DFT results

crystal	symmetry	system	theory	remark	result
SbScSe	P4/nmm, #129	-	WC	-	density of electronic states g(E) within roughly 0.2 eV on either side of the Fermi level 0.431 states/eV per atom
CdSe3TeZn3	P3m1, #156	-	DFT-r2SCAN	-	atomic volume 25.6 Å^3/atom
GaZr3	P63/mmc, #194	-	r²SCAN+rVV10	-	atomic volume 20.4 Å^3/atom
CdMg2Te5Zn2	R3m, #160	-	MS0	-	electron effective mass 0.13 m_0
AlBiSe3	R3m, #160	-	r²SCAN+D3(BJ)	-	ΔHf -0.63 eV/atom
GaGeNaO4	I-4, #82	-	revTPSS	doubtful: it includes the strain energy of another functional's geometry	ΔHf -1.81 eV/atom
BiCs3Nb2O9	P-3m1, #164	-	DFT-PBEsol	-	ΔHf -1.94 eV/atom
CGe7	Amm2, #38	-	DFT-PBEsol	without LO-TO splitting	highest phonon wavenumber at q = 0 (without LO–TO splitting) 525 cm^-1
LaMo2N6Y	Amm2, #38	biaxially strained by -0.75% in the (010) plane	DFT-PBEsol	doubtful	static dielectric constant ε0 26.5
Hf2Se4TaTe2	C2/m, #12	-	DFT (LDA)	doubtful	density of electronic states g(E) within roughly 0.2 eV on either side of the Fermi level 0.418 states/eV per atom
ordered SnSe1.5Te0.5	P-6m2, #187	-	rVV10	-	atomic volume 27.9 Å^3/atom
AgCu3	I4/mmm, #139	-	DFT-r2SCAN	-	ΔHf 0.10 eV/atom